We ran r²SCAN on an O atom (bonded to 1 Ga and 2 Zn; 2.95 Å from the defect) at an O vacancy holding one H (charge +1; as H on metal; the missing O was bonded to 1 Ga and 2 Zn; nearest metals Zn at 1.7 Å, Zn at 1.8 Å, Ga at 2.9 Å, Zn at 3.0 Å and Zn at 3.5 Å) in amorphous oxide of Ga and Zn in the atomic ratio 1:5 (remark: such values missed their lab check; a learned potential made the glass) and found that its ¹⁷O quadrupolar coupling constant C_Q is 4.49 MHz and its EFG asymmetry parameter η is 0.83.
When an O atom (bonded to 1 In and 3 Ga; 2.73 Å from the defect) at an O vacancy holding two H (charge +2; as one H on metal and a hydroxyl; the missing O was bonded to 3 Ga; nearest metals Ga at 1.9 Å, Ga at 2.2 Å, Ga at 2.3 Å, In at 3.5 Å and Ga at 3.7 Å) in amorphous In-Ga oxide (In:Ga = 1:5) is calculated with HSE06 on r2SCAN geometries (remark: such values missed their lab check; a learned potential made the glass), the ¹⁷O quadrupolar coupling constant C_Q is 4.47 MHz.
We ran HSE06 on r2SCAN geometries on an O atom (bonded to 1 In and 2 Ga; 2.83 Å from the defect) at an O vacancy holding two H (charge +2; as one H on metal and a hydroxyl; the missing O was bonded to 2 In and 2 Ga; nearest metals Ga at 2.0 Å, In at 2.3 Å, Ga at 2.3 Å, In at 3.0 Å and In at 3.3 Å) in amorphous In-Ga oxide (In:Ga = 1:1) (remark: such values missed their lab check; a learned potential made the glass) and found that its ¹⁷O quadrupolar coupling constant C_Q is 4.93 MHz.
When an O atom (bonded to 1 In and 2 Ga; to 2 In and 2 Ga without the defect; 2.42 Å from the defect) at an O vacancy holding two H (charge 0; as two H on metals; the missing O was bonded to 3 In and 1 Ga; nearest metals In at 2.1 Å, Ga at 2.2 Å, In at 2.4 Å, In at 2.4 Å and Ga at 3.7 Å) in amorphous In-Ga-Zn-O (In:Ga:Zn = 3:2:1) is calculated with LAK on r2SCAN geometries (remark: such values missed their lab check; a learned potential made the glass; the sign means little, as η is near 1), the ¹⁷O quadrupolar coupling constant C_Q is 3.24 MHz.